DFT results

When Eu(OH)Br (C2/m, #12) is calculated with r²SCAN, the E_f is -2.1 eV atom⁻¹.

We ran r2SCAN+rVV10 on HgGeSe (Pmn21) and found that its E_f is -0.1 eV atom⁻¹.

When K3La2AcTe6 (C2/m, #12) is calculated with r2SCAN+rVV10, the E_f is -1.7 eV atom⁻¹.

We ran r²SCAN on K2PO4 (P2_1/c, #14) and found that its E_f is -2.2 eV atom⁻¹.

When InRh2Te3 (P-3m1, #164) is calculated with r²SCAN, the E_f is -0.4 eV atom⁻¹.

We ran r²SCAN on Hf2RuPdBi2 (I-42d) and found that its E_f is -0.5 eV atom⁻¹.

When Mn3N (P6322) is calculated with r²SCAN, the E_f is -0.3 eV atom⁻¹. When Mn3N (phase not stated) is measured, the formation enthalpy is -31.2 kcal/mol, or -0.338 eV/atom (298 K).

We ran r2SCAN+rVV10 on CsCeS2F (P21/m) and found that its E_f is -2.4 eV atom⁻¹.

When RhGaAl4 (I4_1/amd, #141) is calculated with r²SCAN, the E_f is -0.5 eV atom⁻¹.

When Sb(SeH)Se (Pnma) is calculated with r2SCAN+rVV10, the E_f is -0.2 eV atom⁻¹.

When VFeRh14 (P4/mmm, #123) is calculated with r²SCAN, the E_f is -0.1 eV atom⁻¹.

We ran r²SCAN on CeHo2TmN4 (P2/m, #10) and found that its E_f is -2.0 eV atom⁻¹.

When usovite-type Ba2CaMnFe2F14 is calculated with r2SCAN+U, the E_f is -3.4 eV atom⁻¹.

When Fr2Ga2As2O (C2/m, #12) is calculated with r2SCAN+rVV10, the E_f is -1.0 eV atom⁻¹.

We ran r2SCAN+rVV10 on Mg2Sn2Bi (P2_1/m, #11) and found that its E_f is -0.1 eV atom⁻¹.

We ran r²SCAN on Pd4Cu2Zn (P1, #1) and found that its E_f is -0.2 eV atom⁻¹.

When Fe3CoRh2 (Cmmm, #65) is calculated with r²SCAN, the E_f is -0.2 eV atom⁻¹.

When Sr6PS2Br3 (C2/m) is calculated with r2SCAN+rVV10, the E_f is -2.0 eV atom⁻¹.

When Cs2AgHoCl6 (Fm-3m, #225) is calculated with r2SCAN+rVV10, the E_f is -2.2 eV atom⁻¹.

We ran r²SCAN on Cs3VF8 (P6_3mc, #186) and found that its E_f is -3.0 eV atom⁻¹.

We ran r²SCAN on Ca4Pd2Ag (Cm, #8) and found that its E_f is -0.5 eV atom⁻¹.

We ran r²SCAN on AgMoO2(AsO4) (P2_12_12_1, #19) and found that its E_f is -1.5 eV atom⁻¹.

When La4IrSi3 (Pmm2, #25) is calculated with r²SCAN, the E_f is -0.8 eV atom⁻¹.

When TaCo4Al3 (I4/mmm, #139) is calculated with r²SCAN, the E_f is -0.5 eV atom⁻¹.

We ran r2SCAN+U on Li4Mn(BO3)2 (Pnnm, #58) and found that its E_f is -2.5 eV atom⁻¹.

We ran r²SCAN on HfPd6Au5 (Cmmm, #65) and found that its E_f is -0.4 eV atom⁻¹.

When BaMgP2 (Cm) is calculated with r2SCAN+rVV10, the E_f is -1.0 eV atom⁻¹.

We ran r2SCAN+rVV10 on K3CdIn3Br8 (R-3m, #166) and found that its E_f is -1.2 eV atom⁻¹.

When LaW2Si2C (P4/mmm, #123) is calculated with r²SCAN, the E_f is -0.4 eV atom⁻¹.

We ran r2SCAN+rVV10 on C38H32O4Si4 (P-1) and found that its E_f is -0.2 eV atom⁻¹.

We ran r²SCAN on Sr3CaPa2N6 (C2/m, #12) and found that its E_f is -1.5 eV atom⁻¹.

We ran r²SCAN on Nb4Mo3Ir (Pmmm, #47) and found that its E_f is -0.3 eV atom⁻¹.